{"compound": "LaOs2Si", "space_group": "Cmcm", "system": "(010) surface", "method": "RPBE", "remark": "on the La side of (010), next to La, at a higher saddle than the lowest, with the bond at 1.17 Å", "ETS for N2 dissociation in RPBE [eV]": 0.19}
{"compound": "TcTa2B2", "space_group": "#58", "system": "(221) face", "method": "RPBE", "remark": "on (221), next to Ta and Tc, at a higher saddle than the lowest, with the bond at 1.20 Å", "ETS for N2 dissociation in RPBE [eV]": -0.21}